CsCl-type iron monoaluminide, Al-site Pt (Pt_Al), on 1 of 16 sublattice sites | WC | density of states within about 0.4 eV of the Fermi level: 1.183 states/eV per atom | spin polarisation near the Fermi level: -48.22 % | largest spin moment on one atom: 0.786 μB
ordered Ba0.5Sr0.5LaTi2O6 (I4/mmm, #139) | DFT (PBEsol) | density of states within about 0.4 eV of the Fermi level: 0.264 states/eV per atom | energy of mixing from BaLaTi2O6 and SrLaTi2O6 in the P4/mmm structure: 1.417 meV/atom